First-principles data

Pt(MeCp)Me3 adsorbed on bare Si0.5Ge0.5(100), with buckled dimers (p(2×2)), associative (non-dissociative) adsorption at 0.82 nm⁻² by r2SCAN+rVV10 (remark: partly dissociated, with a bond stretched by over 18%; one random arrangement of the alloy; at best metastable, as a reacted form is lower in r2SCAN+rVV10) => shortest interfacial Pt-Ge bond, adsorbate Pt to substrate Ge 2.49 Å, shortest interfacial C-Si bond, adsorbate C to substrate Si 1.95 Å, largest change in platinum-carbon bond length on adsorption 1.360 Å, largest Δr(C–C) upon adsorption 0.074 Å, largest change in carbon-hydrogen bond length on adsorption 0.022 Å